Relaxed structures from a DFT study of these cases:
- an N vacancy with added H near the interface of Si3N4 on Si(001)
- an N vacancy near the interface of Si3N4 on Si(001)

They can include metastable forms and reference structures, such as a clean host or a free molecule. Learned potentials proposed many of the starting structures, and made any amorphous part.

A periodic cell (H19N71Si163), relaxed in r2SCAN:
253
Lattice="11.5491 0 0 0 11.5491 0 0.5542 0.4135 28.1478" pbc="T T T"
N 6.839 3.524 0.008
N 11.377 5.036 0.056
Si 6.573 8.949 0.057
N 6.568 10.638 0.124
H 0.072 6.004 0.228
N 4.023 3.954 0.433
N 4.164 0.24 0.566
Si 9.715 0.467 0.798
Si 9.912 4.553 0.961
Si 9.725 8.466 0.974
Si 2.465 3.485 1.125
Si 5.622 3.803 1.195
Si 2.554 11.537 1.235
Si 2.815 7.736 1.323
Si 5.651 11.421 1.41
Si 5.211 7.833 1.546
Si 9.968 2.373 2.217
Si 2.121 5.675 2.337
Si 9.77 6.381 2.369
Si 5.882 5.803 2.503
Si 9.633 10.207 2.481
Si 5.988 1.926 2.571
Si 2.169 9.65 2.572
Si 2.269 1.826 2.692
Si 5.718 9.681 2.927
Si 8.033 2.164 3.722
Si 0.184 6.051 3.699
Si 0.205 2.148 3.787
Si 7.873 6.045 3.768
Si 0.104 9.883 3.766
Si 3.964 5.768 3.885
Si 7.827 9.846 3.952
Si 4.144 1.931 4.052
Si 3.843 9.732 4.221
Si 0.188 4.105 5.114
Si 7.933 4.075 5.12
Si 0.173 7.921 5.14
Si 0.172 0.222 5.195
Si 7.896 0.268 5.226
Si 7.856 7.881 5.24
Si 4.049 3.924 5.303
Si 3.953 7.696 5.319
Si 4.008 0.12 5.492
Si 9.834 4.05 6.52
Si 9.815 0.172 6.6
Si 2.068 4.023 6.571
Si 6.023 4.023 6.564
Si 2.026 7.837 6.618
Si 5.935 7.829 6.603
Si 9.816 7.848 6.55
Si 2.018 0.194 6.694
Si 6.016 0.178 6.687
Si 9.821 2.14 7.921
Si 9.822 5.939 7.939
Si 9.818 9.756 7.947
Si 2.046 2.143 7.995
Si 5.984 2.136 7.986
Si 2.062 5.923 7.969
Si 5.974 5.921 7.964
Si 5.981 9.746 7.979
Si 2.076 9.757 7.982
Si 4.017 2.14 9.306
Si 7.919 2.132 9.321
Si 4.019 5.944 9.299
Si 7.897 5.929 9.314
Si 11.718 5.918 9.347
Si 7.902 9.718 9.338
Si 4.03 9.762 9.316
Si 11.693 2.136 9.36
Si 11.723 9.731 9.357
Si 4.03 0.171 10.611
Si 7.916 0.158 10.601
Si 11.725 0.157 10.637
Si 7.896 4.047 10.72
Si 4.013 4.053 10.694
Si 4.029 7.834 10.713
Si 7.886 7.796 10.742
Si 11.725 4.047 10.755
Si 11.734 7.804 10.757
Si 5.982 0.187 11.919
Si 2.112 0.184 11.972
Si 9.812 11.658 11.985
Si 2.124 4.057 12.109
Si 5.935 4.057 12.052
Si 9.807 4.051 12.107
Si 2.128 7.812 12.131
Si 5.939 7.806 12.112
Si 9.803 7.757 12.121
Si 9.842 2.044 13.295
Si 5.939 2.083 13.304
Si 2.076 9.832 13.347
Si 5.992 9.846 13.295
Si 2.161 2.079 13.37
Si 9.787 9.733 13.361
Si 2.159 5.911 13.61
Si 5.908 5.887 13.569
Si 9.822 5.893 13.616
Si 7.894 2.019 14.562
Si 11.756 2.03 14.644
Si 4.057 9.972 14.587
Si 7.869 9.742 14.715
Si 11.692 9.748 14.715
Si 4.083 2.119 14.751
Si 7.83 5.836 14.947
Si 11.79 5.879 15.008
Si 4.052 5.878 15.113
Si 4.115 8.173 15.999
Si 7.874 11.73 15.975
Si 11.627 11.692 16.019
Si 7.946 3.742 16.12
Si 4.012 11.778 16.13
Si 11.852 3.778 16.189
Si 7.758 7.862 16.179
Si 11.824 7.939 16.244
Si 4.066 3.714 16.491
H 9.635 9.785 17.157
Si 9.71 0.716 17.344
Si 9.735 8.292 17.326
Si 9.898 3.237 17.354
Si 2.323 8.607 17.404
Si 1.971 11.686 17.382
Si 6.02 11.701 17.404
Si 5.888 8.522 17.509
Si 6.209 3.237 17.648
Si 2.007 3.194 17.768
N 6.068 10.135 18.216
N 2.08 10.161 18.277
N 1.612 1.508 18.429
N 6.25 1.561 18.475
N 2.771 7.407 18.569
N 5.643 7.398 18.824
N 9.873 4.18 18.91
H 6.371 6.688 18.862
H 6.848 10.102 18.886
N 6.709 4.356 18.954
H 11.589 7.503 19.035
N 4.111 5.056 19.382
Si 4.139 6.77 19.375
N 11.106 9.889 19.522
Si 9.936 11.175 19.462
Si 1.385 7.169 19.569
Si 9.819 8.699 19.632
Si 8.281 4.107 19.663
N 1.26 5.484 19.66
Si 1.217 10.068 19.804
Si 2.601 4.257 19.889
Si 11.367 4.561 19.872
Si 0.791 1.414 19.982
H 3 2.818 20.009
Si 6.453 1.704 20.212
Si 5.459 4.376 20.221
N 8.739 10.086 20.157
N 10.696 0.912 20.265
H 10.062 1.7 20.354
N 0.526 3.071 20.504
N 7.908 2.59 20.565
N 1.65 8.621 20.599
H 4.05 10.466 20.737
N 5.262 2.788 20.819
N 1.576 11.51 20.799
H 6.225 8.756 20.879
N 9.282 7.759 21.019
N 8.365 5.044 21.116
N 3.871 7.14 21.097
N 5.906 0.508 21.467
N 10.912 5.125 21.464
Si 3.014 8.497 21.6
Si 8.37 9.211 21.621
N 2.96 4.466 21.736
N 5.684 5.266 21.675
H 6.383 5.994 21.703
N 6.623 9.173 21.724
N 3.9 10.2 21.722
Si 9.539 6.159 21.756
Si 11.259 3.483 22.001
Si 8.339 3.558 21.969
Si 4.916 1.809 22.171
Si 4.092 5.733 22.151
Si 2.583 11.515 22.218
N 3.204 1.573 22.318
Si 5.743 10.532 22.283
N 9.816 2.731 22.353
H 11.555 8.743 22.371
Si 2.513 3.151 22.754
H 11.024 11.602 22.802
N 11.327 8.027 23.048
N 0.837 2.978 23.145
N 2.48 8.251 23.127
N 8.959 9.541 23.253
N 9.267 6.455 23.467
N 8.025 3.795 23.681
N 8.228 0.936 23.847
N 5.446 2.023 23.824
Si 9.84 8.098 23.847
N 2.136 10.896 23.827
N 10.902 11.521 23.812
Si 9.133 2.402 23.881
N 4.155 5.998 23.881
Si 1.169 7.512 23.855
N 1.38 5.86 24.006
N 6.05 10.811 23.981
Si 9.239 11.079 24.183
N 3.075 3.543 24.314
H 0.551 5.361 24.297
H 4.397 7.914 24.335
Si 6.598 0.883 24.444
Si 2.683 9.314 24.431
Si 8.373 5.319 24.478
Si 2.797 5.219 24.713
N 4.322 8.847 24.732
Si 12.009 2.764 24.792
Si 0.802 11.572 24.782
N 7.015 6.288 24.864
N 10.303 2.515 25.046
Si 4.449 2.813 25.044
Si 5.447 5.669 24.962
N 1.422 8.446 25.331
Si 5.595 9.773 25.313
N 1.294 1.514 25.533
N 10.119 8.408 25.564
N 5.213 4.166 25.747
N 11.96 4.127 25.827
N 8.818 10.838 25.859
N 9.102 4.868 26.002
N 11.912 10.724 26.147
N 6.587 1.007 26.182
Si 10.329 3.737 26.214
N 3.923 1.759 26.306
N 6.992 8.839 26.272
Si 11.675 9.045 26.268
Si 6.753 7.068 26.42
Si 8.83 9.224 26.36
N 2.796 5.35 26.453
N 5.164 6.545 26.534
N 4.758 10.609 26.513
Si 2.303 1.739 26.939
Si 5.038 0.664 26.995
Si 4.427 5.083 27.037
H 4.083 10.052 27.021
Si 8.012 11.941 27.034
Si 1.4 4.593 27.12
H 10.334 3.272 27.601
Si 8.568 5.071 27.667
N 7.776 6.573 27.662
Si 12.006 11.09 27.829
N 9.043 1.343 27.891
N 2.037 3.205 27.918
H 2.994 8.334 28.038
N 11.61 9.259 28.03
N 2.045 11.901 27.99
H 7.742 2.972 28.116
H 8.364 7.301 28.058
N 8.849 8.99 28.065

A periodic cell (H19N71Si163, charge +1, net moment 1 μB), relaxed in r2SCAN:
253
Lattice="11.5491 0 0 0 11.5491 0 0.5542 0.4135 28.1478" pbc="T T T"
N 6.858 3.529 0.022
N 11.391 5.013 0.085
Si 6.568 8.953 0.059
N 6.557 10.642 0.128
H 0.104 5.973 0.274
N 4.036 3.942 0.488
N 4.16 0.207 0.583
Si 9.721 0.451 0.814
Si 9.921 4.54 0.981
Si 9.724 8.463 0.977
Si 2.477 3.454 1.155
Si 5.648 3.796 1.221
Si 2.547 11.513 1.239
Si 2.814 7.719 1.328
Si 5.648 11.41 1.427
Si 5.21 7.826 1.549
Si 9.971 2.36 2.228
Si 2.122 5.658 2.347
Si 9.767 6.377 2.373
Si 5.888 5.803 2.514
Si 9.636 10.196 2.493
Si 5.995 1.914 2.583
Si 2.163 9.63 2.577
Si 2.266 1.795 2.709
Si 5.72 9.668 2.937
Si 8.037 2.153 3.731
Si 0.182 6.044 3.701
Si 0.203 2.139 3.796
Si 7.874 6.042 3.776
Si 0.103 9.874 3.774
Si 3.965 5.761 3.89
Si 7.827 9.837 3.959
Si 4.146 1.923 4.059
Si 3.839 9.724 4.222
Si 0.184 4.099 5.114
Si 7.929 4.07 5.121
Si 0.167 7.913 5.142
Si 0.167 0.213 5.199
Si 7.894 0.26 5.23
Si 7.853 7.875 5.246
Si 4.045 3.918 5.306
Si 3.947 7.689 5.321
Si 4.005 0.112 5.496
Si 9.829 4.046 6.518
Si 9.81 0.166 6.601
Si 2.062 4.02 6.57
Si 6.019 4.02 6.564
Si 2.019 7.831 6.616
Si 5.929 7.826 6.602
Si 9.812 7.843 6.552
Si 2.013 0.191 6.693
Si 6.012 0.174 6.688
Si 9.812 2.137 7.916
Si 9.816 5.935 7.935
Si 9.809 9.752 7.944
Si 2.037 2.141 7.992
Si 5.976 2.135 7.983
Si 2.053 5.919 7.967
Si 5.968 5.92 7.964
Si 5.971 9.743 7.977
Si 2.064 9.752 7.975
Si 4.007 2.142 9.3
Si 7.912 2.133 9.315
Si 4.008 5.944 9.291
Si 7.893 5.932 9.31
Si 11.708 5.916 9.343
Si 7.893 9.719 9.331
Si 4.014 9.76 9.304
Si 11.681 2.134 9.354
Si 11.712 9.729 9.351
Si 4.01 0.168 10.595
Si 7.901 0.16 10.591
Si 11.705 0.156 10.627
Si 7.889 4.05 10.711
Si 11.708 4.044 10.748
Si 4 4.058 10.687
Si 4.014 7.836 10.702
Si 7.883 7.803 10.734
Si 11.721 7.803 10.748
Si 5.96 0.179 11.897
Si 2.092 0.186 11.954
Si 5.928 4.065 12.036
Si 9.792 11.654 11.977
Si 2.106 4.065 12.096
Si 9.794 4.053 12.106
Si 2.111 7.821 12.119
Si 5.93 7.813 12.086
Si 9.797 7.772 12.119
Si 9.804 2.039 13.285
Si 2.132 2.085 13.347
Si 5.917 2.08 13.266
Si 2.063 9.842 13.333
Si 5.99 9.842 13.277
Si 9.784 9.745 13.372
Si 5.904 5.903 13.542
Si 2.128 5.919 13.595
Si 9.797 5.904 13.605
Si 7.848 1.985 14.542
Si 11.725 2.029 14.619
Si 4.051 9.967 14.553
Si 4.062 2.108 14.709
Si 7.856 9.72 14.711
Si 11.697 9.793 14.724
Si 7.81 5.848 14.94
Si 11.757 5.931 15
Si 4.038 5.909 15.061
Si 4.098 8.177 15.97
Si 7.86 11.698 15.967
Si 7.847 3.729 16.065
Si 11.711 3.807 16.137
Si 11.653 11.733 16.056
Si 4.054 11.77 16.09
Si 7.748 7.856 16.204
Si 11.796 7.994 16.252
Si 4.087 3.754 16.405
H 9.61 9.86 17.12
Si 9.693 0.708 17.325
Si 9.759 3.163 17.28
Si 9.716 8.378 17.351
Si 2.323 8.623 17.382
Si 2.06 11.723 17.367
Si 6.028 11.651 17.416
Si 2.002 3.198 17.503
Si 5.845 8.468 17.501
Si 6.15 3.173 17.634
N 6.037 10.079 18.217
N 2.149 10.2 18.264
N 1.826 1.648 18.416
N 6.255 1.521 18.475
H 1.851 4.289 18.527
N 2.668 7.322 18.51
N 5.522 7.269 18.728
N 9.634 4.008 18.869
N 6.521 4.315 18.943
H 6.299 6.638 18.9
H 11.484 7.215 18.905
H 6.764 10.049 18.941
Si 4.05 6.705 19.403
N 3.856 4.965 19.506
Si 1.275 7.292 19.517
N 11.162 10.022 19.513
Si 10.027 11.335 19.498
Si 8.081 4.099 19.67
Si 11.087 4.587 19.657
Si 9.827 8.866 19.651
Si 1.293 10.166 19.8
Si 1.007 1.532 19.968
N 10.872 1.162 20.128
H 10.243 1.958 20.091
Si 6.396 1.671 20.238
Si 5.271 4.244 20.206
N 8.827 10.265 20.24
N 0.849 3.355 20.456
Si 2.375 4.682 20.47
N 1.593 8.682 20.532
N 7.778 2.654 20.631
N 5.056 2.654 20.72
N 1.654 6.21 20.74
N 1.676 11.601 20.769
H 4.031 10.247 20.88
N 9.261 7.859 20.98
H 6.157 8.674 21.045
N 8.32 5.111 21.058
N 4.072 7.103 21.171
N 10.844 5.178 21.279
N 6.017 0.564 21.546
Si 2.509 7.652 21.519
N 5.739 5.08 21.649
H 6.507 5.733 21.559
Si 8.363 9.307 21.639
Si 9.483 6.247 21.689
N 6.639 9.244 21.737
N 4.005 10.394 21.891
Si 8.328 3.633 21.962
Si 11.323 3.629 21.973
N 3.116 4.372 21.965
Si 4.911 1.787 22.206
Si 2.68 11.475 22.24
N 9.864 2.863 22.29
Si 4.288 5.705 22.258
Si 5.71 10.577 22.315
N 3.197 1.568 22.433
H 11.591 8.785 22.531
H 11.05 11.545 22.8
Si 2.55 3.08 22.943
N 0.841 3.038 23.144
N 2.388 8.044 23.099
N 11.291 7.973 23.061
N 8.969 9.573 23.266
N 9.232 6.47 23.416
N 8.049 3.818 23.666
N 8.253 0.967 23.834
N 5.467 2.063 23.848
Si 9.165 2.424 23.826
N 2.095 10.816 23.787
N 10.909 11.535 23.808
Si 9.806 8.112 23.854
N 4.225 5.953 23.955
Si 1.085 7.424 23.952
N 6.069 10.838 24.017
N 1.348 5.781 24.108
H 4.454 7.913 24.236
Si 9.246 11.105 24.197
Si 2.675 9.227 24.295
Si 6.619 0.9 24.456
N 3.067 3.525 24.477
Si 8.393 5.331 24.481
H 0.605 5.277 24.594
N 4.316 8.828 24.655
Si 12.008 2.745 24.802
Si 2.825 5.221 24.786
Si 0.814 11.532 24.773
N 7.041 6.285 24.907
N 10.308 2.522 25.016
Si 4.487 2.799 25.125
Si 5.496 5.644 25.061
N 1.413 8.433 25.326
Si 5.568 9.766 25.289
N 1.316 1.484 25.5
N 10.104 8.405 25.568
N 5.241 4.15 25.836
N 11.967 4.073 25.884
N 8.821 10.853 25.864
N 9.127 4.876 25.998
N 11.9 10.716 26.148
N 6.594 1.012 26.198
Si 10.321 3.712 26.224
N 3.942 1.708 26.33
N 6.996 8.841 26.278
Si 11.675 9.039 26.272
Si 8.825 9.238 26.366
N 2.809 5.373 26.519
Si 6.783 7.081 26.462
N 4.756 10.564 26.525
N 5.2 6.537 26.599
Si 2.316 1.71 26.934
Si 5.055 0.613 27.016
H 4.055 10.019 27.009
Si 8.014 11.945 27.049
Si 4.438 5.088 27.109
Si 1.419 4.567 27.164
H 10.271 3.224 27.597
Si 8.594 5.07 27.677
N 7.82 6.581 27.688
Si 12.003 11.076 27.831
N 9.048 1.332 27.913
N 2.07 3.175 27.928
H 2.989 8.319 28.045
N 11.611 9.247 28.033
N 2.041 11.88 27.989
H 7.752 2.975 28.122
H 8.409 7.306 28.085
N 8.849 9.01 28.072

A periodic cell (H19N71Si163, charge +2), relaxed in r2SCAN:
253
Lattice="11.5491 0 0 0 11.5491 0 0.5542 0.4135 28.1478" pbc="T T T"
N 6.823 3.527 0.005
N 11.364 5.037 0.043
Si 6.563 8.959 0.083
N 6.549 10.649 0.115
H 0.067 6.002 0.224
N 4.013 3.953 0.426
N 4.155 0.248 0.558
Si 9.704 0.47 0.802
Si 9.91 4.555 0.971
Si 9.715 8.464 0.992
Si 2.457 3.49 1.131
Si 5.611 3.809 1.2
Si 2.55 11.542 1.241
Si 2.81 7.744 1.332
Si 5.641 11.435 1.411
Si 5.204 7.837 1.562
Si 9.966 2.375 2.224
Si 2.122 5.682 2.347
Si 9.769 6.383 2.379
Si 5.881 5.807 2.512
Si 9.629 10.213 2.49
Si 5.985 1.935 2.577
Si 2.17 9.657 2.583
Si 2.269 1.831 2.699
Si 5.72 9.695 2.931
Si 8.033 2.17 3.729
Si 0.186 6.059 3.709
Si 0.205 2.154 3.793
Si 7.873 6.049 3.779
Si 0.105 9.893 3.773
Si 3.967 5.775 3.896
Si 7.828 9.855 3.963
Si 4.146 1.938 4.06
Si 3.847 9.74 4.23
Si 0.195 4.111 5.12
Si 7.939 4.081 5.129
Si 0.179 7.931 5.148
Si 0.178 0.229 5.203
Si 7.902 0.276 5.236
Si 7.862 7.888 5.249
Si 4.059 3.93 5.312
Si 3.965 7.705 5.331
Si 4.018 0.127 5.503
Si 9.843 4.057 6.527
Si 9.824 0.181 6.61
Si 2.077 4.03 6.576
Si 6.034 4.03 6.575
Si 2.036 7.847 6.624
Si 5.949 7.84 6.62
Si 9.824 7.858 6.56
Si 2.028 0.201 6.701
Si 6.027 0.187 6.7
Si 9.836 2.149 7.929
Si 9.836 5.946 7.946
Si 6 2.146 7.999
Si 2.061 2.151 8
Si 2.078 5.93 7.972
Si 5.992 5.928 7.978
Si 2.092 9.766 7.99
Si 6.002 9.758 8.001
Si 9.832 9.765 7.959
Si 4.031 2.149 9.312
Si 7.939 2.144 9.333
Si 7.918 5.937 9.329
Si 4.033 5.95 9.304
Si 4.045 9.771 9.328
Si 11.711 2.146 9.366
Si 0.187 5.926 9.35
Si 0.192 9.74 9.366
Si 7.928 9.735 9.366
Si 4.05 0.183 10.62
Si 7.95 0.184 10.631
Si 11.75 0.168 10.643
Si 4.031 4.061 10.7
Si 7.923 4.054 10.737
Si 4.048 7.837 10.72
Si 11.75 4.056 10.76
Si 7.916 7.803 10.759
Si 11.759 7.809 10.759
Si 6.001 0.198 11.928
Si 2.131 0.193 11.982
Si 9.858 11.686 12.016
Si 2.146 4.068 12.12
Si 5.955 4.065 12.056
Si 9.843 4.062 12.122
Si 2.148 7.816 12.139
Si 5.961 7.811 12.115
Si 9.842 7.766 12.135
Si 5.959 2.095 13.312
Si 9.911 2.077 13.343
Si 2.102 9.837 13.348
Si 6.015 9.852 13.293
Si 2.189 2.091 13.38
Si 9.823 9.747 13.369
Si 2.187 5.915 13.627
Si 5.934 5.89 13.572
Si 9.868 5.897 13.634
Si 7.928 2.016 14.547
Si 4.082 9.971 14.583
Si 11.834 2.062 14.726
Si 7.895 9.736 14.701
Si 11.727 9.764 14.723
Si 4.101 2.109 14.764
Si 7.866 5.851 14.937
Si 11.833 5.888 15.05
Si 4.083 5.895 15.122
Si 7.887 11.722 15.949
Si 4.146 8.184 16.007
Si 7.978 3.747 16.091
Si 11.675 11.692 16.057
Si 4.033 11.766 16.138
Si 7.775 7.866 16.179
Si 0.409 3.812 16.332
Si 11.85 7.961 16.255
Si 4.134 3.717 16.501
H 9.629 9.797 17.189
Si 9.717 0.639 17.346
Si 9.926 3.127 17.268
Si 9.75 8.3 17.325
Si 2.348 8.626 17.401
Si 2.015 11.662 17.428
Si 6.048 11.697 17.384
Si 5.919 8.542 17.514
Si 6.256 3.221 17.62
Si 2.183 3.092 17.928
N 6.102 10.152 18.217
H 9.716 5.198 18.333
N 2.103 10.152 18.322
N 6.298 1.56 18.449
N 1.703 1.471 18.538
N 2.796 7.431 18.574
N 9.828 4.318 18.857
N 6.683 4.373 18.932
H 6.409 6.751 18.931
N 5.675 7.451 18.861
H 6.878 10.12 18.892
H 11.598 7.536 19.002
N 4.116 5.113 19.351
Si 4.17 6.829 19.386
Si 1.392 7.227 19.539
N 11.1 9.877 19.532
Si 9.924 11.152 19.479
N 1.25 5.525 19.602
Si 9.805 8.691 19.641
Si 8.178 4.118 19.721
Si 1.206 10.054 19.83
Si 2.604 4.418 19.87
Si 11.42 4.59 19.943
Si 0.767 1.372 20.029
Si 6.417 1.682 20.184
Si 5.423 4.352 20.183
N 8.728 10.074 20.163
N 10.671 0.898 20.282
H 10.034 1.677 20.41
N 0.484 3.061 20.494
N 7.857 2.618 20.582
N 1.645 8.604 20.618
N 5.162 2.747 20.718
H 4.028 10.452 20.738
N 1.532 11.479 20.844
H 6.232 8.775 20.853
N 9.267 7.749 21.02
N 8.364 5.053 21.141
N 3.868 7.124 21.11
N 5.888 0.502 21.441
N 10.914 5.128 21.482
N 2.958 4.378 21.636
Si 3.012 8.485 21.627
Si 8.36 9.205 21.639
N 5.67 5.2 21.651
H 6.383 5.915 21.703
N 6.614 9.17 21.717
N 3.887 10.186 21.724
Si 9.535 6.18 21.79
Si 11.225 3.464 22.024
Si 8.311 3.567 22.009
Si 4.887 1.794 22.139
Si 4.095 5.703 22.138
Si 2.566 11.48 22.246
N 3.172 1.552 22.271
Si 5.735 10.525 22.284
N 9.781 2.726 22.354
H 11.546 8.787 22.45
Si 2.485 3.104 22.74
H 11.024 11.568 22.81
N 11.31 8.004 23.047
N 0.815 2.95 23.136
N 2.466 8.241 23.142
N 8.955 9.531 23.257
N 9.266 6.447 23.488
N 8.005 3.791 23.702
N 8.214 0.926 23.836
N 5.426 2.012 23.785
N 4.144 5.964 23.849
N 2.13 10.879 23.844
N 10.895 11.51 23.82
Si 9.11 2.389 23.901
Si 1.155 7.495 23.866
Si 9.834 8.095 23.876
N 1.378 5.835 23.963
N 6.036 10.805 23.972
Si 9.23 11.072 24.194
N 3.074 3.533 24.265
H 0.556 5.343 24.296
H 4.404 7.91 24.322
Si 6.581 0.876 24.436
Si 8.361 5.318 24.506
Si 2.677 9.294 24.459
Si 2.785 5.2 24.703
N 4.321 8.836 24.73
Si 11.991 2.75 24.801
Si 0.792 11.561 24.8
N 7 6.289 24.853
N 10.289 2.513 25.047
Si 4.438 2.801 25.027
Si 5.437 5.661 24.956
N 1.405 8.424 25.341
Si 5.59 9.767 25.32
N 1.288 1.508 25.529
N 10.106 8.409 25.58
N 5.197 4.155 25.725
N 11.952 4.125 25.812
N 8.802 10.837 25.86
N 9.094 4.865 26.013
N 6.573 1.013 26.166
Si 10.322 3.737 26.224
N 11.91 10.712 26.159
N 3.909 1.755 26.288
N 6.978 8.839 26.266
Si 11.665 9.036 26.292
N 2.786 5.332 26.43
Si 6.734 7.072 26.418
Si 8.812 9.225 26.376
N 5.146 6.535 26.513
N 4.735 10.614 26.498
Si 2.295 1.736 26.946
Si 8 0.399 27.034
Si 5.026 0.665 26.991
Si 4.416 5.07 27.03
H 4.096 10.047 27.042
Si 1.389 4.588 27.118
H 10.342 3.267 27.607
Si 8.557 5.075 27.683
N 7.762 6.576 27.652
Si 11.998 11.088 27.845
N 9.039 1.347 27.883
N 2.029 3.205 27.915
H 2.998 8.342 28.044
N 11.6 9.254 28.045
N 2.037 11.902 27.995
H 7.729 2.977 28.121
H 8.335 7.308 28.065
N 8.835 8.994 28.078
